Computed values

monoclinic YCuSi3 in P2/m by DFT (r2SCAN) → shortest distance between two atoms 2.301 Å
monoclinic InGa2Te2Se in Cm by PBEsol+D3 → electron effective mass 0.20 electron masses
tetragonal KNaSmTaO5 in P4/nmm, Cd-for-Na substitution, site fraction 1/4 by TASK → net spin moment of the cell 21 μB, largest spin moment on one atom 5.059 μB
Ca2MgCu3Sn4 in C222, Li substituting for Ca, 1 in 6 by r2SCAN+SOC (remark: doubtful: it includes the strain energy of another functional's geometry) → substitution energy 1.74 eV